First-principles data

Task: estimate the PET-OMat-S (machine-learned potential) result for the (001) surface plane of silver nickel oxide (C2/c, no. 15) (film thickness 7.4 Å).
Answer: surface energy 0.54 J/m²

Q: What does MEAM (force field) give for the (010) surface plane of Co5V (Cmmm, no. 65) (film thickness 10.5 Å)?
A: The surface energy is 2.14 J/m².

Q: What does DFT-HSE06 give for the (101) surface plane of PdRh4Ta5 (P4/mmm, no. 123) (film thickness 5.6 Å) (remark: doubtful: it includes the strain energy of another functional's geometry)?
A: The surface energy is 2.74 J/m².

Q: What does PET-OMat-S (machine-learned potential) give for the (100) surface plane of AlZn2Pd5 (I4/mmm, no. 139) (film thickness 6.0 Å)?
A: The surface energy is 1.32 J/m².

Q: What does DFT-r2SCAN give for the (001) surface plane of Ga2Ti3N (P4132, no. 213) (film thickness 8.5 Å)?
A: The surface energy is 2.17 J/m².

Task: estimate the PBEsol+SOC result for the (0001) surface of Ru2Co (P-3m1) (6.3 Å film).
Answer: surface energy 2.66 J/m²

Q: What does DFT-r2SCAN give for the (11-20) surface plane of PbSrSe2 (R-3m, no. 166) (film thickness 8.7 Å)?
A: The surface energy is 0.53 J/m².

Task: estimate the PET-MAD-S 1.6 (machine-learned potential) result for the (010) surface plane of BiSb3Te6 (P21/m, no. 11) (film thickness 6.4 Å).
Answer: surface energy 0.30 J/m²

Task: estimate the DFT-HSE06 result for the (110) surface plane of Ag5HfMg4 (P4/mmm, no. 123) (film thickness 9.0 Å) (remark: doubtful: it includes the strain energy of another functional's geometry).
Answer: surface energy 1.05 J/m²

Q: What does DFT-HSE06 give for the (001) surface of AuCu3Al2 (I41/amd) (23.0 Å film) (remark: doubtful: it includes the strain energy of another functional's geometry)?
A: The surface energy is 1.64 J/m².

Q: What does PBEsol+D3(BJ) give for the (100) surface plane of ZnMg3O4 (P4/nmm, no. 129) (film thickness 4.5 Å) (remark: doubtful: it includes the strain energy of another functional's geometry)?
A: The surface energy is 2.97 J/m².

Q: What does DFT-HSE06 give for the (100) surface of SrMnPdAs2 (I-4m2) (8.3 Å film) (remark: doubtful: it includes the strain energy of another functional's geometry)?
A: The surface energy is 1.11 J/m².

Q: What does DFT (LDA) give for the (110) surface plane of SnNiPdTi (F-43m, no. 216) (film thickness 11.0 Å) (remark: doubtful: it includes the strain energy of another functional's geometry)?
A: The surface energy is 1.65 J/m².

Task: estimate the DFT-r2SCAN result for the (001) surface of Ca4PtAu (C2/c) (5.5 Å film).
Answer: surface energy 0.67 J/m²

Q: What does DFT-PBEsol give for the (11-20) surface plane of NiPtF2 (R-3m, no. 166) (film thickness 7.0 Å)?
A: The surface energy is 0.83 J/m².

Task: estimate the r2SCAN+D3(BJ)-ATM result for the (100) surface plane of Cd5SSe4 (I-4, no. 82) (film thickness 19.1 Å) (remark: doubtful: it includes the strain energy of another functional's geometry).
Answer: surface energy 0.76 J/m²

Task: estimate the r2SCAN+rVV10 result for the (100) surface plane of cesium aluminum chloride (Pnma, no. 62) (film thickness 17.5 Å).
Answer: surface energy 0.19 J/m²

Task: estimate the SCAN result for the (100) surface plane of CdPb5S6 (C2/m, no. 12) (film thickness 10.1 Å) (remark: doubtful: it includes the strain energy of another functional's geometry).
Answer: surface energy 0.51 J/m²

Task: estimate the vdW-DF3-opt1 result for the (100) surface plane of Bi2CdCa2 (Cmc21, no. 36) (film thickness 9.5 Å) (remark: doubtful: it includes the strain energy of another functional's geometry).
Answer: surface energy 0.80 J/m²

Task: estimate the PET-OMat-S (machine-learned potential) result for the (11-20) surface of La2ZnVO6 (R-3) (8.4 Å film).
Answer: surface energy 0.75 J/m²

Q: What does r2SCAN+rVV10 give for the (110) surface plane of SnCu2MgSe4 (Pmn21, no. 31) (film thickness 10.6 Å)?
A: The surface energy is 0.43 J/m².

Q: What does TM give for the (110) surface plane of Al3Ni2Nb (P4/mmm, no. 123) (film thickness 4.0 Å) (remark: doubtful: it includes the strain energy of another functional's geometry)?
A: The surface energy is 2.16 J/m².

Q: What does DFT-r2SCAN give for the (010) surface plane of TaTi2Zr3N6 (C2/m, no. 12) (film thickness 9.4 Å)?
A: The surface energy is 2.55 J/m².

Q: What does optPBE-vdW give for the (010) surface plane of iron(II) pyrophosphate (C2/m, no. 12) (film thickness 8.0 Å) (remark: doubtful: it includes the strain energy of another functional's geometry)?
A: The surface energy is 0.54 J/m².

Task: estimate the PET-MAD-S 1.6+D3(BJ) (machine-learned potential) result for the (010) surface of CsKC2 (Pnma) (5.9 Å film).
Answer: surface energy 0.33 J/m²

Task: estimate the DFT-r2SCAN result for the (010) surface of Y2PdGa2 (C2/m) (8.6 Å film).
Answer: surface energy 1.44 J/m²

Q: What does rev-vdW-DF2 give for the (110) surface of V9Mo2 (C2/m) (11.9 Å film) (remark: doubtful: it includes the strain energy of another functional's geometry)?
A: The surface energy is 3.07 J/m².

Q: What does DFT-HSE06 give for the (100) surface plane of GaInBSb3 (Imm2, no. 44) (film thickness 8.3 Å) (remark: doubtful: it includes the strain energy of another functional's geometry)?
A: The surface energy is 0.45 J/m².

Task: estimate the DFT-r2SCAN result for the (010) surface plane of calcium dioxide (Pna21, no. 33) (film thickness 5.4 Å).
Answer: surface energy 1.50 J/m²

Q: What does r2SCAN+SOC give for the (10-10) surface of Y3Pd2Sn3 (P-62m) (19.6 Å film) (remark: doubtful: it includes the strain energy of another functional's geometry)?
A: The surface energy is 1.33 J/m².

Task: estimate the DFT-HSE06 result for the (001) surface plane of Y2MgF8 (C2/m, no. 12) (film thickness 12.9 Å).
Answer: surface energy 0.65 J/m²

Task: estimate the MACE-MPA-0 (machine-learned potential) result for the (001) surface plane of KCl2 (C2/m, no. 12) (film thickness 8.8 Å).
Answer: surface energy 0.13 J/m²